CuNi₂Ti₅ (space group I4/mmm); MACE-MPA-0 (machine-learned potential) (remark: doubtful: the cell and its end members may not have kept one structure); Ti₅Ni₃–Ti₅Cu₃ mixing energy (Im-3m endmembers as reference): -2.804 meV per atom